{"formula": "HfNbGe2Sb2", "sg": "P4mm", "xc": "r²SCAN", "remark": "metallic, and in good metals electrons carry most of the heat", "bulk/shear modulus ratio": 1.41, "longitudinal wave speed c_L [km s⁻¹]": 5.02, "sound velocity v_T (shear mode) [km s⁻¹]": 3.03, "Debye sound velocity v_D [km s⁻¹]": 3.35, "Debye temperature θ_D [K]": 368, "minimal lattice thermal conductivity (k_min) [W/m·K]": 0.84}